Computed values

| Compound | Space group | System | Method | Remark | Result |
|---|---|---|---|---|---|
| coincidence interface of Al3Sc(111) with Ti(0001) | - | matched at 1:4 surface cells, rotated by 0°, Ti strained by -1.6% and -1.6% | r²SCAN | an idealized interface | closest Al-Ti contact distance between the two sides of the interface 2.79 Å; closest Sc-Ti contact distance between the two sides of the interface 3.02 Å |
| TS2 (Ge–Si hydrolysis by H2O, SiGe model cluster GeH2(OH)-SiH3, aqueous phase) | - | 3 further explicit waters, in pure water, direct path with no adduct; at this point: 2 H transfers | ωB97M-V/SMD//B3LYP-D4 | - | net atomic charge of the germanium centre from intrinsic atomic orbitals 1.18 e; q_IAO(leaving Si) -0.16 e |
| unpassivated silicon (100) in the p(2×2) tilted-dimer structure | - | C atom (bonded to H, 2 C and Co; one of 4 alike) of intact adsorbed CoCp(CO)2, coverage 0.85 per nm² | r2SCAN on r2SCAN+rVV10 geometries | partly dissociated, with a bond stretched by over 18%; less sure, as electrons probably drifted into a level that the hole pulls down | net Bader charge of the core-ionized carbon atom, core-hole charge included -1.13 e; change in adsorbate Bader electron population from the ground state to the core-hole state (overestimates electron transfer) 0.40 |
| first intermediate along the Si–N bond-breaking pathway for Si(NH2)2(OH)-NHSiH3 (SiN_x cluster model) + NH3 in water | - | 3 further explicit waters, etchant at 1 mol/L, associative path; at this point: adduct | ωB97M-V/SMD//B3LYP-D4 | - | WBI of the Si–N bond to the leaving group 0.74; net atomic charge of the silicon centre from intrinsic atomic orbitals 1.72 e; q_IAO(leaving N) -1.18 e |
| the reaction Co(iPr-amd)2* → Co(iPr-amd)* + iPr-amd* on Co(0001) | - | iPr-amd: N,N'-diisopropylacetamidinate | harmonic transition-state theory on rev-vdW-DF2 | this method missed its lab check on barriers; DFT didn't follow the whole path | 200 °C forward rate constant, log10(k/s⁻¹) 5.1; 300 °C forward rate constant, log10(k/s⁻¹) 6.4; 400 °C forward rate constant, log10(k/s⁻¹) 7.3; log10 of the site-normalized backward rate constant in s⁻¹ at unit coverages, 300 °C 1.3; log10 γ at 300 °C, γ = reaction probability per gas-surface collision 0.0 |
| Ir | No. 225 | Al-O complex (substitutional Al and off-center substitutional O on two Ir sites), 108-site supercell, 4.85 Å apart, on lattice sites 4.72 Å apart, sharing no host neighbours, O beside 3 Ir | r²SCAN | - | excess relaxation volume of the pair over the two separated defects combined 0.2 Å³; max. displacement of a matrix atom 0.12 Å; q_Bader(Al) 2.23 e; shortest Al-Ir interatomic distance 2.71 Å; Al off-site displacement 0.01 Å; q_Bader(O) -0.79 e |
| an interstitial O2 molecule in amorphous InGaZnO4 of low density (5.24 g/cm³) | - | at a site beside a void where it rests at charge 0 as a triplet O2 molecule, with O bonded to no metal, and O bonded to no metal, Fermi level at the conduction band minimum, against O2 gas | DD-PBE0 | a learned potential made the glass; not checked against measurements, and a related check on crystals missed; without dispersion; one site in one model | energy of formation for charge state 0 0.02 eV; energy of formation for charge state -1 -0.26 eV; energy of formation for charge state -2 -1.48 eV |
| elementary step *CHNH → *CNH + *H on the Si/Ti-terminated (131) facet of TiSi2 (C54 structure, a < b < c) | - | - | rev-vdW-DF2 | not checked against measurements | ΔE_rxn (species adsorbed separately) 0.46 eV |
| Ru at the coincidence interface of Cu(111) with Ti-terminated TiN(111) | - | substituting on the most compressed Cu site, one solute atom per 0.66 nm², matched at 4:3 surface cells, rotated by 30°, TiN strained by -2.4% and -2.4% | r²SCAN | not checked against measurements; an idealized interface, with no sites tried inside the TiN | segregation energy relative to a substitutional site in bulk Cu (negative = favorable segregation) -0.09 eV |
| diffusion of the Si self-interstitial along the Σ11 (113)[1-10] symmetric tilt grain boundary in fluorite NiSi2 | - | - | PBEsol | not checked against measurements; the defect's lowest form includes an antisite, and might come apart | lowest-direction migration energy relative to bulk 0.37 eV; migration barrier in the easiest direction minus the bulk's, plus the segregation energy -2.69 eV |
| wurtzite ZnO | - | gallium-on-zinc substitution adjacent to a sodium-on-zinc substitution, charge 0, atom: Ga with 4 O at 1.83 to 1.88 Å, part of the defect | HSE06 ΔSCF on r2SCAN geometries | such values missed their lab check, which had only other elements | Ga 2p BE shift referenced to the gallium-on-zinc defect with charge +1 -0.53 eV |
| electron-impact ion-pair formation from gas-phase SnCl3(NCO) giving SnCl2(NCO)⁺ and Cl⁻ | - | - | r2SCAN-D4//ωB97X-D3(BJ) | not checked against measurements | minimum energy thermochemically required for the reaction at 0 K 8.64 eV |
| a free-standing (110) film of 8 cation layers cut from cubic (Fm-3m) HfO2 | - | bare | one-shot HSE06 on r2SCAN+rVV10 orbitals and geometries | not checked against measurements | energy of the uncleaved crystal above the bulk monoclinic phase (space group P21/c) 238.1 meV per cation |
| Ta2NiSe5 | Cmcm | r2SCAN structure, axes a < b < c | PBEsol | without dispersion, so weakly bound layers or chains may lie too far apart | ρ₀λ product along a (constant mean free path approximation) 38.4 ×10⁻¹⁶ Ω m²; (ρ₀λ)_b, constant mean free path 764 ×10⁻¹⁶ Ω m²; ρλ along the c axis at constant λ 360 ×10⁻¹⁶ Ω m²; resistivity-mean free path product ρλ in the constant-λ approximation (from the orientationally averaged conductivity) 99.7 ×10⁻¹⁶ Ω m² |
| vanadium phosphide V4P3 | No. 63 | - | rev-vdW-DF2 | - | nearest-neighbor P-P distance 3.084 Å; shortest P-V interatomic distance 2.322 Å; nearest-neighbor V-V distance 2.634 Å |
| single Pd atom on suspended pristine graphene, 4% biaxial tension applied | - | where it lands, in a periodic sheet of 72 atoms | r2SCAN+rVV10 | - | vacuum level on the atom's side minus Fermi level 4.23 eV |